Computed values

1. NbV3 in P4/nmm, No. 129: MS1 DOS near E_F (about ±0.2 eV) 1.502 states/eV per atom
2. NbS7SeW3, 2D sheet: r²SCAN DOS near E_F (about ±0.2 eV) 0.298 states/eV per atom
3. AuCu2Sn in R3m, No. 160, under 2.5 GPa pressure: EV93 DOS near E_F (about ±0.2 eV) 0.231 states/eV per atom
4. Nb2Ta in Cmmm, No. 65: GGA-PBEsol DOS near E_F (about ±0.2 eV) 1.442 states/eV per atom
5. FeSe5TeV2 in Cm, No. 8: rVV10 DOS near E_F (about ±0.2 eV) 0.461 states/eV per atom, electron spin polarization in an energy window around E_F -32.54 %, highest spin magnetic moment among all atomic sites 2.310 μB
6. CoNi2Si4 in R-3m, No. 166, constrained to the CoNi2Ge4 lattice: GGA-PBEsol DOS near E_F (about ±0.2 eV) 0.441 states/eV per atom
7. Ir2MgSn2 in P4/nmm, No. 129: AM05 (remark: doubtful) DOS near E_F (about ±0.2 eV) 0.300 states/eV per atom
8. Cu4HfMg in F-43m, No. 216: LAK DOS near E_F (about ±0.2 eV) 0.301 states/eV per atom
9. CuAuIn in Imma: r²SCAN (remark: doubtful) DOS near E_F (about ±0.2 eV) 0.241 states/eV per atom
10. CuIn3Nd in I4mm, No. 107: HSE06 DOS near E_F (about ±0.2 eV) 0.229 states/eV per atom, electron spin polarization in an energy window around E_F 0.41 %, highest spin magnetic moment among all atomic sites 3.093 μB
11. 1T-S2Ta: LDA DOS near E_F (about ±0.2 eV) 0.457 states/eV per atom, ⟨v_F⟩ 5.725 10⁵ m/s
12. Ni7Rh in Fm-3m, No. 225, -2.4% biaxial (001) strain at constant perpendicular cell length: r²SCAN DOS near E_F (about ±0.2 eV) 1.169 states/eV per atom, electron spin polarization in an energy window around E_F -73.67 %, highest spin magnetic moment among all atomic sites 0.868 μB, orbital magnetic moment of the most magnetic element 0.050 μB, E(ε) − E(0) 20.77 meV per atom, average of the two in-plane principal stresses (tension taken as positive) -13.56 GPa
13. Pd2Si3 in P63/mmc, on the lattice of Pd2Ge3: GGA-PBEsol DOS near E_F (about ±0.2 eV) 0.329 states/eV per atom
14. BaFeN3 in Pmc21, No. 26: mBEEF DOS near E_F (about ±0.2 eV) 0.205 states/eV per atom
15. Ga2LaPd in Cmcm, No. 63: r²SCAN DOS near E_F (about ±0.2 eV) 0.608 states/eV per atom
16. Al3Pd7 in C2/m, No. 12, -2.4% biaxial (010) strain at constant perpendicular cell length: r²SCAN DOS near E_F (about ±0.2 eV) 0.281 states/eV per atom, E(ε) − E(0) 20.96 meV per atom, average of the two in-plane principal stresses (tension taken as positive) -10.33 GPa
17. HgV in P21/m, No. 11: r²SCAN DOS near E_F (about ±0.2 eV) 0.816 states/eV per atom, ⟨v_F⟩ 3.556 10⁵ m/s
18. OZr3 in P6322, No. 182, -1% isotropic strain within the (0001) plane: GGA-PBEsol DOS near E_F (about ±0.2 eV) 0.708 states/eV per atom, E(ε) − E(0) 2.787 meV per atom, average of the two in-plane principal stresses (tension taken as positive) -2.567 GPa
19. C3Ta2Zr2 in C2/m, No. 12: GGA-PBEsol DOS near E_F (about ±0.2 eV) 0.303 states/eV per atom, arithmetic mean of the Voigt and Reuss shear moduli 137.2 GPa, Young's modulus (Voigt–Reuss–Hill average) 343.4 GPa, Poisson's ratio (Voigt–Reuss–Hill average) 0.252, longitudinal sound velocity v_l (polycrystalline) 6.299 km s⁻¹, transverse wave speed c_T in a polycrystalline solid 3.629 km s⁻¹
20. CrB-type BMn, +1.6% biaxial (010) strain at constant perpendicular cell length: LDA DOS near E_F (about ±0.2 eV) 0.450 states/eV per atom, ⟨v_F⟩ 3.006 10⁵ m/s, electron spin polarization in an energy window around E_F 3.09 %
21. Cu2PtSc2 in I4/mmm, No. 139: r²SCAN DOS near E_F (about ±0.2 eV) 0.359 states/eV per atom
22. F6Hg2Sn in P-62m, No. 189: SCAN DOS near E_F (about ±0.2 eV) 0.101 states/eV per atom
23. MnPd2Pt in P4/mmm, No. 123, constrained to the MnPtNi2 lattice: rMS-RPBEl DOS near E_F (about ±0.2 eV) 0.784 states/eV per atom, ⟨v_F⟩ 3.988 10⁵ m/s, electron spin polarization in an energy window around E_F 28.09 %, highest spin magnetic moment among all atomic sites 3.601 μB
24. O2SbSc2 in I4/mmm, No. 139: r²SCAN DOS near E_F (about ±0.2 eV) 0.116 states/eV per atom